Simulation summary

With DFT (r2SCAN), we obtain for cubic intermetallic Ca12Zn6Sn (Im-3) an electron count per formula unit in the interstitial region of 0.48. Calculations on Sc2HfN2 (R-3m) with DFT (r2SCAN) yield an electron count per formula unit in the interstitial region of 0.18.